1T-ZrSe2 in P-3m1
functional: r²SCAN+rVV10
principal EFG component V_zz at the Zr site: -2.21 ×10²¹ V/m²
(V_xx − V_yy)/V_zz at the Zr site: 0.00
absolute value of the nuclear quadrupole coupling constant of zirconium: 9.40 MHz
position of the highest-frequency peak in the zirconium NQR spectrum: 2.82 MHz
principal EFG component V_zz at the Se site: 0.091 ×10²¹ V/m²
(V_xx − V_yy)/V_zz at the Se site: 0.00

ZrRhIn5 in No. 123
functional: r2SCAN
principal EFG component V_zz at the Zr site: -3.03 ×10²¹ V/m²
(V_xx − V_yy)/V_zz at the Zr site: 0.00
absolute value of the nuclear quadrupole coupling constant of zirconium: 12.9 MHz
position of the highest-frequency peak in the zirconium NQR spectrum: 3.87 MHz
principal EFG component V_zz at the Rh site: 0.51 ×10²¹ V/m²
(V_xx − V_yy)/V_zz at the Rh site: 0.00

K2TeSe2 in No. 36
functional: r²SCAN+rVV10
principal EFG component V_zz at the Te site: -94.8 ×10²¹ V/m²
(V_xx − V_yy)/V_zz at the Te site: 0.21
principal EFG component V_zz at the Se site: 45.5 ×10²¹ V/m²
(V_xx − V_yy)/V_zz at the Se site: 0.12

Ca2AgZn in No. 123
functional: r2SCAN
principal EFG component V_zz at the Ca site: 0.08 ×10²¹ V/m²
(V_xx − V_yy)/V_zz at the Ca site: 0.63
absolute value of the nuclear quadrupole coupling constant of calcium: 0.078 MHz
position of the highest-frequency peak in the calcium NQR spectrum: 0.016 MHz
principal EFG component V_zz at the Ag site: 2.00 ×10²¹ V/m²
(V_xx − V_yy)/V_zz at the Ag site: 0.00

TlLaZnTe3 in No. 63
functional: r²SCAN+rVV10
principal EFG component V_zz at the Tl site: -5.52 ×10²¹ V/m²
(V_xx − V_yy)/V_zz at the Tl site: 0.13
principal EFG component V_zz at the La site: 2.93 ×10²¹ V/m²
(V_xx − V_yy)/V_zz at the La site: 0.27
absolute value of the nuclear quadrupole coupling constant of lanthanum: 14.6 MHz
position of the highest-frequency peak in the lanthanum NQR spectrum: 3.11 MHz

SrCu5In2 in No. 71
functional: r2SCAN
principal EFG component V_zz at the Sr site: 4.72 ×10²¹ V/m²
(V_xx − V_yy)/V_zz at the Sr site: 0.64
absolute value of the nuclear quadrupole coupling constant of strontium: 34.8 MHz
position of the highest-frequency peak in the strontium NQR spectrum: 5.60 MHz
principal EFG component V_zz at the In site: -13.8 ×10²¹ V/m²
(V_xx − V_yy)/V_zz at the In site: 0.07

TiNi4Cu in No. 216
functional: r2SCAN
principal EFG component V_zz at the Ti site: 0.00 ×10²¹ V/m²
principal EFG component V_zz at the Ni site: -2.03 ×10²¹ V/m²
(V_xx − V_yy)/V_zz at the Ni site: 0.00
absolute value of the nuclear quadrupole coupling constant of nickel: 7.95 MHz
position of the highest-frequency peak in the nickel NQR spectrum: 3.97 MHz
principal EFG component V_zz at the Cu site: 0.00 ×10²¹ V/m²

C15H15AsMoO3Si in No. 2
functional: r²SCAN+rVV10
principal EFG component V_zz at the Mo site: 5.66 ×10²¹ V/m²
(V_xx − V_yy)/V_zz at the Mo site: 0.16
absolute value of the nuclear quadrupole coupling constant of molybdenum: 3.01 MHz
position of the highest-frequency peak in the molybdenum NQR spectrum: 0.898 MHz
principal EFG component V_zz at the Si site: 2.44 ×10²¹ V/m²
(V_xx − V_yy)/V_zz at the Si site: 0.21

Cs2SiH4F2 in C2/m
functional: r2SCAN
principal EFG component V_zz at the H site: 0.96 ×10²¹ V/m²
(V_xx − V_yy)/V_zz at the H site: 0.10
absolute value of the nuclear quadrupole coupling constant of hydrogen: 0.067 MHz
position of the highest-frequency peak in the hydrogen NQR spectrum: 0.052 MHz
principal EFG component V_zz at the F site: 10.0 ×10²¹ V/m²
(V_xx − V_yy)/V_zz at the F site: 0.07

CaTaNi10 in No. 47
functional: r2SCAN
principal EFG component V_zz at the Ca site: 2.56 ×10²¹ V/m²
(V_xx − V_yy)/V_zz at the Ca site: 0.05
absolute value of the nuclear quadrupole coupling constant of calcium: 2.53 MHz
position of the highest-frequency peak in the calcium NQR spectrum: 0.541 MHz
principal EFG component V_zz at the Ta site: 31.5 ×10²¹ V/m²
(V_xx − V_yy)/V_zz at the Ta site: 0.22

SrCaLaSbO6 in No. 7
functional: r2SCAN
principal EFG component V_zz at the Sb site: -1.77 ×10²¹ V/m²
(V_xx − V_yy)/V_zz at the Sb site: 0.65
absolute value of the nuclear quadrupole coupling constant of antimony: 23.2 MHz
position of the highest-frequency peak in the antimony NQR spectrum: 6.50 MHz

BaAuAlSn2 in No. 107
functional: r2SCAN
principal EFG component V_zz at the Ba site: 5.24 ×10²¹ V/m²
(V_xx − V_yy)/V_zz at the Ba site: 0.00
absolute value of the nuclear quadrupole coupling constant of barium: 29.9 MHz
position of the highest-frequency peak in the barium NQR spectrum: 15.0 MHz
principal EFG component V_zz at the Al site: -2.16 ×10²¹ V/m²
(V_xx − V_yy)/V_zz at the Al site: 0.00